Calculated properties

| Formula | Space group | System | Method | Remark | Result | experiment |
|---|---|---|---|---|---|---|
| La3RuN5(111) surface | P4/ncc, No. 130 | - | r²SCAN+rVV10 | - | surface energy σ 1.23 J/m2 | - |
| Li2NiIr2Zn | Amm2, No. 38 | - | r²SCAN | - | crystal density 11.51 g/cm3; signed distance to the hull of all other phases (positive above) 88 meV per atom; cohesion energy 4.10 eV atom⁻¹; total DOS at the Fermi energy 0.57 per eV per atom | - |
| GaAlTeO6 | P42nm, No. 102 | - | r²SCAN | - | net magnetic moment μ 0.00 μ_B/atom | - |
| NiTe2O5 | P-1, No. 2 | - | r²SCAN+U | - | lowest energy among non-FM spin configurations, referenced to FM -7.3 meV per magnetic atom | - |
| Sn5As2Te2(0001) surface | P-3m1, No. 164 | - | r²SCAN+rVV10 | - | E_vac − EF 4.01 eV | - |
| ZrPt3 | R-3m | - | r²SCAN+rVV10 | - | incompressibility 250 GPa | - |
| Li6Cd5SnSb4 | I-4, No. 82 | - | r²SCAN | - | incompressibility 41 GPa | - |
| Th2CO2 | P-3m1, No. 164 | carriers: both | full matrix elements in PBEsol, on HSE06's bands | - | full-matrix-element electron mobility 90 cm2/V·s; mobility of holes computed using the full matrix elements 7 cm2/V·s | - |
| Sn2Ge | I41/amd, No. 141 | - | r²SCAN | - | incompressibility 50 GPa | - |
| HfGe2O6 | P42/mnm, No. 136 | temperature: 300, grain: 20 | Boltzmann equation in PET-MAD, on a structure that the potential relaxed and DFT didn't | - | coherence fraction κC/κL at 300 K (MLIP, BTE) 4.06 %; fractional four-phonon scattering rate Γ4/Γ_tot of heat-carrying phonons at 300 K from the Boltzmann transport equation (BTE) using an ML interatomic potential 3.0 %; Λ50 at 300 K (phonon BTE, MLIP) 41.2 nm; BTE-calculated a-axis lattice thermal conductivity κL at T = 300 K using a machine learning potential (MLP) 12.10 W/m·K; bb component of the lattice thermal conductivity tensor at 300 K (BTE with MLIP force constants) 12.10 W/m·K; c-axis lattice thermal conductivity at 300 K from the Boltzmann transport equation with a machine-learned potential 14.97 W/m·K | - |
| D022 TaPt3 | I4/mmm, No. 139 | - | anisotropic Eliashberg theory in PBEsol, with spin-orbit coupling | - | superconducting critical temperature from the anisotropic Eliashberg equations with spin-orbit interaction 0.0 K | - |
| HfSi2O3N2 | Cm, No. 8 | - | HSE | - | calculated smallest direct gap 5.55 eV; bandgap calculated with spin–orbit coupling (SOC) 5.47 eV | - |
| Na2ZnSnO4 | I-4, No. 82 | - | r²SCAN+rVV10 | - | crystal density 4.45 g/cm3; signed distance to the hull of all other phases (positive above) 150 meV per atom; cohesion energy 4.10 eV atom⁻¹ | - |
| Sc2TcRu | Fm-3m | - | r²SCAN | - | cell volume per atom 16.6 Å3/atom | - |
| CuMg2AlSe4 | I-42m, No. 121 | - | a thermal average over PBEsol's bands (fitted to HSE06's) | - | electron conductivity effective mass (HSE06) 0.195 m₀ | - |
| IrAsS | Pbca | - | r²SCAN+rVV10 | - | incompressibility 185 GPa | - |
| Sm2O2(O2) | P-3m1, No. 164 | - | HSE | 4f levels left out | calculated band gap 4.53 eV | - |
| K2PtH4 | P4/mmm, No. 123 | carriers: electrons | PBEsol, with HSE06's band energies | - | μn from full matrix elements, maximum over axes 120 cm2/V·s; electron mobility perpendicular to the c axis in a tetragonal, trigonal or hexagonal crystal 33 cm2/V·s; electron mobility along the c axis of a tetragonal, trigonal or hexagonal crystal 120 cm2/V·s; electron weighted mobility μw (mobility × DOS mass^(3/2)) 17 cm2/V·s; electron transport lifetime τtr 11 fs; absolute value of the Seebeck coefficient S at n = 10¹⁸ cm⁻³ (n-type, same model) 380 μV/K | - |
| Li3Ta3OS2F12 | Cmcm, No. 63 | - | r²SCANh | - | total (electronic + ionic) dielectric constant 5.5 | - |
| VO | R-3 | - | r²SCAN | - | crystal density 5.53 g/cm3; signed distance to the hull of all other phases (positive above) 22 meV per atom; cohesion energy 6.00 eV atom⁻¹ | VO (Fm-3m): density 5.76 g/cm³ (288 to 298 K), cohesive energy 1195 kJ/mol (heats of formation) |
| ScSbTe | P4/nmm | - | r²SCAN | - | shear modulus of elasticity 32 GPa; tensile modulus 84 GPa | - |
| Ru2OsAl6 | C222 | - | HSE | - | calculated band gap 0.83 eV | - |
| Sr2Ti2O5 | P4/mmm | - | r²SCAN | - | shear modulus of elasticity 91 GPa; tensile modulus 230 GPa | - |
| LiMg11HgAu5Al6O24 | P-1, No. 2 | - | r²SCAN+rVV10 | - | formation energy -2.55 eV atom⁻¹ | - |